DFT results

| Formula | Space group | System | Functional | Remark | Result | measured |
|---|---|---|---|---|---|---|
| GaIr₃Y₂ | R-3m, #166 | neutral Ir-on-Y antisite (IrY), 48 atoms per supercell, pure elements as reference | optB88-vdW | doubtful: it includes the strain energy of another functional's geometry | ΔE_f 2.56 eV | - |
| CaSi₄Sr | I-4m2, #119 | - | r2SCAN | - | cell length a 4.357 Å; unit-cell edge length c 13.66 Å; density 3.073 g/cm3; average nearest-neighbour interatomic distance 2.586 Å; minimum distance between any two atoms 2.279 Å | CaSi4Sr (P-3m1): density 2.93 g/cm³ (directly measured density) |
| CuNb₂O₆(100) | P-1, #2 | 14.6 Å slab | r2SCAN | not the ground state | magnetization M 0.11 μB/atom | - |
| ZrSn2TiTe8 | C2/m | - | SCAN+rVV10 | - | theoretical band gap 0.00 eV | - |
| Au₁₁CuSr | P-1, #2 | neutral Au monovacancy (VAu) (next to 12 Au, 1 Cu and 1 Sr), 26-atom host supercell | r2SCAN | doubtful | average DOS within approximately ±0.4 eV of the Fermi level 0.237 states/eV per atom | - |
| YbAuIn2 | Cmcm | (001) surface, 11.3 Å film | HSE06 | - | workfunction 4.09 eV | - |
| NdRu2Ge2 | I4/mmm | (100) surface, 8.4 Å film | r2SCAN | - | average nearest-neighbour interatomic distance 2.569 Å; film thickness t from the outermost nuclear positions 6.545 Å; minimum distance between any two atoms 2.402 Å | - |
| B₄Ga₃P₇ | I-4m2, #119 | - | PBEsol | - | Hill-averaged shear modulus G_H 90.81 GPa; Young's modulus (Voigt–Reuss–Hill average) 218.9 GPa; c11 252.8 GPa; c12 35.61 GPa | - |
| Co₆Fe₅Si(001) | Immm, #71 | 11.8 Å slab | PET-OMat-S (machine-learned potential) | - | surface energy 2.36 J m⁻² | - |
| CsF₅Pd₂ | C2/m, #12 | neutral F interstitial (Fᵢ), 32-atom host supercell | r2SCAN+SOC | doubtful: the cells may differ in a second way, such as a distortion that only some of them made, so their differences needn't come from the stated change | average DOS within approximately ±0.4 eV of the Fermi level 0.432 states/eV per atom | - |
| Ti4InSnC2 | P-6m2 | Mg substituting for In, 1 in 4 | r2SCAN | - | substitutional energy 0.72 eV | - |
| AsB₄P₃ | P-43m, #215 | - | MACE-MPA-0 (machine-learned potential) | - | incompressibility 174 GPa | - |
| Ge₂Ti₃Zr(100) | I4mm, #107 | 7.4 Å slab | r2SCAN+SOC | - | average DOS within approximately ±0.2 eV of the Fermi level 1.321 states/eV per atom | - |
| SbScSe₃ | Cm, #8 | - | rVV10 | - | incompressibility 39 GPa | - |
| Cd₂S₃SeZn₂(11-20) | R3m, #160 | 8.0 Å slab | HISS | doubtful: it includes the strain energy of another functional's geometry | surface energy 0.41 J m⁻² | - |
| BaCoNiP₂ | - | (100)-oriented film, thickness ~8 Å, Ca replacing the outermost Ba atoms | PBEsol | - | average DOS within approximately ±0.2 eV of the Fermi level 0.618 states/eV per atom | - |
| MgP₂Zn₂ | - | (11-20)-oriented film, ~8 Å thick, indexed on the ordered crystal's axes | HISS+SOC | - | ionisation energy 5.18 eV | - |
| NbW₃(110) | Fm-3m, #225 | 6.7 Å slab | PBEsol | - | average DOS within approximately ±0.2 eV of the Fermi level 1.044 states/eV per atom | - |
| Sb₂Se₄V | C2/m, #12 | neutral vanadium monovacancy (v_{V}) (site 2 of 2), 28-atom host supercell | r2SCAN | - | net spin magnetisation per cell 7 μ_B; largest local magnetic moment (spin contribution) 2.508 μ_B | - |
| MoNb₂S₈Ta | Pmm2, #25 | - | optB88-vdW | - | average DOS within approximately ±0.4 eV of the Fermi level 0.582 states/eV per atom | - |
| Zr3Pd2In | P4/mmm | neutral Pd-on-In antisite, 24-atom cell | r2SCAN | - | average DOS within approximately ±0.4 eV of the Fermi level 0.976 states/eV per atom | - |
| SSb₂Te₂ | Pm, #6 | two-dimensional structure, 2-layer-thick film | r2SCAN+D3(BJ) | doubtful | reciprocal of the direction-averaged inverse hole effective mass 1.160 mₑ | - |
| spinel Ga₂O₄Zn | Fd-3m, #227 | substitutional Ir on the Zn site (IrZn), 1 of 4 replaced | vdW-DF-C09 | doubtful: it includes the strain energy of another functional's geometry | substitutional energy 6.49 eV | - |
| Nb2Mo3 | C2/m | - | PBEsol | - | average DOS within approximately ±0.2 eV of the Fermi level 0.570 states/eV per atom | - |